{"compound": "gas-phase electron-impact dissociative ionization YCl2(NiPr2) + e⁻ → Cl⁺ + YCl(NiPr2) + 2e⁻", "method": "PBE0-D3(BJ)//ωB97X-D3(BJ)", "remark": "not checked against measurements", "thermochemical threshold energy at 0 K [eV]": 18.37}
{"compound": "nickel silicide (NiSi)", "space_group": "#62", "system": "isolated 1.28 nm thick (100) slab, 20 atomic layers, both faces Si-terminated and cut 0.87 Å above the next Ni layer, with 5.4 Cl atoms/nm² adsorbed in an ordered layer on the top face", "method": "r²SCAN", "remark": "this method missed its lab check on elements' work functions", "work function (mean of the top and bottom faces) [eV]": 4.72}
{"compound": "IrO2", "space_group": "P42/mnm", "system": "dissolved Pd, rich limits set by the pure elements or spontaneous vacancies, ignoring other compounds", "method": "PBEsol on r²SCAN geometries", "remark": "the same calculation in r2SCAN missed its lab check; this route is in doubt", "equilibrium activation energy of diffusion by Ir vacancies, from its most stable site (Ir-rich) [eV]": 7.36, "equilibrium activation energy of diffusion by Ir vacancies, from its most stable site (O-rich) [eV]": 4.71}
{"compound": "beta-Ga2O3", "system": "Be–Sn defect pair (BeGa–SnGa), charge +1, spin 1/2, on the Ga site with 4 O at a mean 1.84 Å and the Ga site with 6 O at a mean 2.00 Å, about Cs symmetry, nucleus: Ga with 4 O at 1.83 to 1.88 Å, 4.39 Å from the atom with the most spin", "method": "HSE", "remark": "the isotropic part lacks core polarization", "principal ⁶⁹Ga hyperfine value (smallest in size) [MHz]": -2.09, "principal ⁶⁹Ga hyperfine value (middle in size) [MHz]": -2.57, "principal ⁶⁹Ga hyperfine value (largest in size) [MHz]": -2.80}
{"compound": "m-ZrO2", "system": "Os incorporated on the Zr sublattice (OsZr), charge -3, spin 1/2, about C1 symmetry, nucleus: Os with 4 O at 1.97 to 2.09 Å and 1 Zr at 2.64 Å, part of the defect and with the most spin", "method": "HSE", "remark": "transition-metal guests' couplings missed their lab check; this charge is never the stable one; much of the isotropic part may be the PAW potential's error; the PAW potential made test molecules' isotropic parts too large; the orbital term is left out, and may be large; the isotropic part lacks core polarization; in a test radical the isotropic part was over 25% off the all-electron value", "isotropic ¹⁸⁹Os hyperfine coupling a [MHz]": -288}
{"compound": "single Ni impurity in phosphosilicate glass at 1 P : 8 Si", "system": "charge +1, mean over cells", "method": "r²SCAN+rVV10 on r²SCAN geometries", "remark": "not checked against measurements; the glass is a bond-switching model", "barrier to migrate 10 Å from its lowest site [eV]": 1.19}
{"compound": "Al(111) (clean surface)", "system": "ordered monolayer of the phosphonic acid C11H25O4P (R-PO(OH)2 → RPO3H* + ½ H2, R = 11-hydroxyundecyl), 4.84 molecules per nm², 1 per cell", "method": "rev-vdW-DF2", "remark": "this kind of calculation missed its lab check", "monolayer thickness (from the uncoated surface's top atom to the molecules', not counting H) [Å]": 15.5}
{"compound": "Ge(100)-(2×1):H (one H on each dimer atom) with 6.3 H per nm² replaced by Cl", "system": "removal of one surface atom as GeCl2(g), 1.28 nm² cell", "method": "r²SCAN+rVV10", "remark": "not checked against measurements; an upper bound", "removal energy (at the easiest site found, with any ligands taken from the surface) [eV]": 3.69}
{"compound": "HCOO(ad) on a Mo(321) slab preloaded with 1.8 acac ligands per nm²", "system": "1.67 nm² cell, acac: acetylacetonate", "method": "r²SCAN+rVV10//rev-vdW-DF2", "remark": "the same calculation in rev-vdW-DF2 missed its lab check on clean surfaces; the layer has a lower arrangement that the search missed", "formation energy (against H2O(g), CH4(g) and H2(g)) [eV]": -0.51}
{"compound": "a-InGaZnO (In:Ga:Zn = 5:1:6)", "system": "Zn atom (bonded to 4 O; 3.66 Å from the defect) at an O vacancy (charge 0; the missing O was bonded to 3 In and 1 Zn; nearest metals Zn at 1.6 Å, In at 2.1 Å, In at 2.3 Å, In at 2.8 Å and In at 2.9 Å)", "method": "LAK on r²SCAN geometries", "remark": "such values missed their lab check; a learned potential made the glass; the sign means little, as η is near 1", "quadrupole coupling C_Q of ⁶⁷Zn [MHz]": -17.7}
{"compound": "Pt2Al3 intermetallic", "space_group": "#164", "system": "O–vacancy defect pair (O_i–V_Al), vacancy on the 1a Al site", "method": "r²SCAN", "remark": "not checked against measurements; a lower pair with a displaced host atom isn't counted; only metastable, as the same atoms are lower as a pair", "formation energy relative to that of O's most stable site (extreme Pt-rich limit, where a native defect costs no energy) [eV]": 1.07, "formation energy relative to that of O's most stable site (extreme Al-rich limit, where a native defect costs no energy) [eV]": 4.78, "formation energy relative to that of O's most stable site (chemical potentials midway between their two extremes) [eV]": 2.62}
{"compound": "t-phase HfO2 (space group P42/nmc) with 9.38 cation% La and 9.38 cation% V", "system": "stress-free, one quasi-random Hf26La3V3O64 cell", "method": "r²SCAN+rVV10", "remark": "the tetragonal cell is distorted, and is tetragonal only on average", "mean Bader charge of La [e]": 2.16, "mean Bader charge of Hf [e]": 2.73, "mean Bader charge of V [e]": 2.32, "mean Bader charge of O [e]": -1.32}
{"compound": "clean Si(001)-2×1", "system": "band of the rock of BH2 bonded to Si and Sn (one mode per cell) at the reacting site after the step BH3(g) → BH2* + H* (at the two atoms of one dimer (bare Si and bare Sn)), 2.4 nm² cell", "method": "GGA-PBEsol", "remark": "not checked against measurements; the product may have lower forms", "infrared intensity (per cell, field normal to the surface) [km/mol]": 0.0}
{"compound": "cyclo[CH(SiH3)CHCHCHCH] adsorbed on Si-terminated Mo5Si3(110)", "method": "r²SCAN+rVV10//rev-vdW-DF2", "remark": "the same calculation in rev-vdW-DF2 missed its lab check; some starts fell apart, so it may be short-lived", "adsorption energy (negative if bound) [eV]": -1.96, "formation energy (against SiH4(g), CH4(g) and H2(g)) [eV]": 4.81}
{"compound": "a-InGaZnO (In:Ga:Zn = 1:4:1)", "system": "O atom (bonded to 3 Ga; 3.10 Å from the defect) (the higher in shift of 2 such) at interstitial H (charge -1; as H on metal; nearest metals Ga at 1.7 Å, Ga at 1.8 Å, Ga at 2.6 Å, Zn at 2.7 Å and In at 3.1 Å)", "method": "r²SCAN", "remark": "not checked against measurements; a learned potential made the glass; usually not the lowest form at this charge; without the cell's charged background, about 0.2 eV higher per unit of positive charge; with the core hole its sign may differ", "initial-state O 1s binding-energy shift (relative to its element's mean in the defect-free film) [eV]": 0.45, "initial-state O 1s binding-energy shift (relative to the same atom without the defect) [eV]": -0.05}
{"compound": "amorphous GaZnO_x (Ga/Zn = 2/1)", "system": "O atom (bonded to 2 Ga and 1 Zn at 1.83 to 1.94 Å), defect-free, quenched sample 6", "method": "r²SCAN", "remark": "such values missed their lab check; a learned potential made the glass", "quadrupole coupling C_Q of ¹⁷O [MHz]": 5.64, "field-gradient asymmetry η": 0.15}
{"compound": "bixbyite In2O3", "system": "Mo–F defect pair (Mo_In–F_i), charge +1, spin 1/2, on the In site with 6 O at a mean 2.19 Å, about C1 symmetry, nucleus: In with 6 O at 2.13 to 2.22 Å, 3.42 Å from the atom with the most spin", "method": "r²SCAN on HSE06 geometries", "remark": "the isotropic part lacks core polarization", "isotropic ¹¹⁵In hyperfine coupling a [MHz]": 174, "axial ¹¹⁵In hyperfine coupling b (A∥ = a + 2b) [MHz]": 1.92}
{"compound": "amorphous AlOF", "system": "ligand transfer F* + GaCl3 → Cl* + GaFCl2, which hands Cl to a top Al atom (originally bonded to 4 F and 2 O), 1.39 nm² cell", "method": "r²SCAN+rVV10", "remark": "not checked against measurements; one site of one small amorphous model; the starting site has a lower form", "adsorption energy before reaction (negative if bound) [eV]": -1.50, "reaction energy (from the separated reactants to the separated products) [eV]": 0.68}
{"compound": "Al2O3/In0.5Ga0.5As(110) with Ga_As near the interface", "system": "9.1 Å into the In0.5Ga0.5As from interface 2, the lower (110) face of In0.5Ga0.5As against Al2O3, at a site bonded to 2 Ga + 2 In", "method": "HISS", "remark": "one site in one model; the same calculation in HSE06 missed its lab check", "transition level above valence band of In0.5Ga0.5As (+1/0) [eV]": 0.04, "transition level above valence band of In0.5Ga0.5As (0/-1) [eV]": 0.50, "transition level above valence band of In0.5Ga0.5As (-1/-2) [eV]": 0.76}
{"compound": "polar orthorhombic (Pca21) ZrO2 with Sc on 6.25% of the cation sites and H on 3.12% of the anion sites", "system": "stress-free, one quasi-random Zr30Sc2O62H2 cell, single domain, axis 1 the long one and 3 along the polarization as counted from fluorite", "method": "r²SCAN+rVV10", "remark": "not checked against measurements", "piezoelectric constant d33 [pm/V]": -2.2, "piezoelectric constant d31 [pm/V]": -2.2, "piezoelectric constant d32 [pm/V]": -3.2, "piezoelectric constant d15 [pm/V]": -2.8, "piezoelectric constant d24 [pm/V]": 7.7, "piezoelectric constant d33,f of a clamped film (along c) [pm/V]": -3.92}
{"compound": "Sb monomer on Pt(111)", "system": "unreacted with the surface", "method": "RPBE", "remark": "the same calculation in r2SCAN+rVV10 missed its lab check", "binding energy against the free atom (positive if bound) [eV]": 4.19}
{"compound": "gallium nitride (GaN)", "system": "In–vacancy defect pair (InGa–VGa), charge -1, spin 1, about Cs symmetry, nucleus: Ga with 4 N at 1.87 to 1.97 Å, 3.86 Å from the atom with the most spin", "method": "HSE", "remark": "the isotropic part lacks core polarization", "principal ⁶⁹Ga hyperfine value (smallest in size) [MHz]": -4.10, "principal ⁶⁹Ga hyperfine value (middle in size) [MHz]": -4.58, "principal ⁶⁹Ga hyperfine value (largest in size) [MHz]": -4.75}
{"compound": "NbSi2", "space_group": "P6222", "system": "C trapped at a vacancy of Nb, C next to 4 Si", "method": "r²SCAN", "remark": "not checked against measurements", "binding energy of interstitial C to the vacancy (positive if they attract, without zero-point energy) [eV]": 1.06, "binding energy of interstitial C to the vacancy (positive if they attract, with zero-point energy) [eV]": 1.05}
{"compound": "fluorite CaF2", "system": "Ca monovacancy (VCa), net spin 1 μB at charge -1 and 0 μB at charge -2", "method": "DD-r²SCAN", "remark": "one vibration describes it poorly; such values missed their lab check", "Huang Rhys factor (charge -1, from the geometry of charge -2)": 82, "effective phonon energy (charge -1, along the -1/-2 configuration coordinate) [meV]": 28, "Huang Rhys factor (charge -2, from the geometry of charge -1)": 130, "effective phonon energy (charge -2, along the -1/-2 configuration coordinate) [meV]": 30, "emission width at 0 K (electron capture at charge -1) [eV]": 0.87, "emission width at 0 K (hole capture at charge -2) [eV]": 0.58}